Computed values

hybrid DFT (HSE06) predicts that the Cu-H pair (Cu_{Zn}–H_{i}) in B4 OZn (charge +1, spin 1/2, about Cs symmetry, nucleus: Zn with 4 O at 1.96 to 1.98 Å, 3.37 Å from the atom with the most spin, mean of 2 alike) (remark: the isotropic part lacks core polarization) has a principal ⁶⁷Zn hyperfine value (smallest in size) of -1.21 MHz, a principal ⁶⁷Zn hyperfine value (middle in size) of -1.77 MHz and a principal ⁶⁷Zn hyperfine value (largest in size) of -2.07 MHz.
ωB97M-V/SMD//B3LYP-D4 with no outer waters predicts that the aqueous equilibrium [Co(H2O)6]³⁺ + C2H4O7P2⁴⁻ ⇌ [Co(C2H4O7P2)(H2O)3]⁻ + 3 H2O (ligand, in any protonation state: 1-hydroxyethane-1,1-diphosphonate) (remark: this method missed its lab check; the method's mean absolute error on like measurements is 8.1 log units; a ligand is largely a radical, so the oxidation state is only formal) has a log10 of the binding constant at 25 °C of 60.1 and a standard Gibbs energy of reaction at 25 °C of -342.8 kJ/mol.
LAK on r2SCAN geometries gives an O atom (bonded to 2 In, 1 Ga and 1 Zn; 2.94 Å from the defect) at an O vacancy (charge +2; the missing O was bonded to 1 Ga and 2 Zn; nearest metals Zn at 2.4 Å, Ga at 2.5 Å, Zn at 2.7 Å, Zn at 3.0 Å and Zn at 3.4 Å) in amorphous In-Ga-Zn-O (In:Ga:Zn = 5:1:3) (remark: such values missed their lab check; a learned potential made the glass; includes a lasting rearrangement of the glass; the sign means little, as η is near 1) a quadrupole coupling C_Q of ¹⁷O of -2.47 MHz.
DFT (r2SCAN) predicts that Al on Si's site next to C on Si's site in alpha-quartz SiO2 in P3221 (charge -1) (remark: such values missed their lab check) has an initial-state Si 2p binding-energy shift from the perfect crystal (one atom 3.8 Å from the defect's centre, the higher in value of 2 sorts there) of -0.52 eV, an initial-state O 1s binding-energy shift from the perfect crystal (one atom 4.3 Å from the defect's centre) of -0.56 eV and an initial-state Si 2p binding-energy shift from the perfect crystal (one atom 4.4 Å from the defect's centre) of -1.18 eV.